| Formula | Space group | Functional | Remark | Magnetic moment [μ_B/atom] |
|---|---|---|---|---|
| B1 ErAs | - | r2SCAN meta-GGA | 4f moments left out | 0.00 |
| TaW2Ge | P4/nmm | r2SCAN meta-GGA | - | 0.00 |
| orthorhombic Al2Mo3O12 | - | r2SCAN meta-GGA | - | 0.00 |
| Y2Zr3N6 | C2/m | r2SCAN meta-GGA | - | 0.00 |
| FeB4O7 | Fdd2 | r2SCAN+U | the magnetic order is undecided | 0.33 |
| CsSc3O5 | C2/m | r2SCAN+rVV10 | - | 0.00 |
| Na4InO | F-43m | r2SCAN meta-GGA | - | 0.08 |
| NaLiCaBr4 | Pnma | r2SCAN meta-GGA | - | 0.00 |
| Pd5Pt3As2Te14 | P-3m1 | r2SCAN meta-GGA | - | 0.00 |
| Mn2FeNi4Cd4 | P4/mmm | r2SCAN meta-GGA | - | 1.13 |
| Sr5Si2IF | I4/mcm | r2SCAN meta-GGA | - | 0.00 |
| Y2AlSi | P21/m | r2SCAN meta-GGA | - | 0.00 |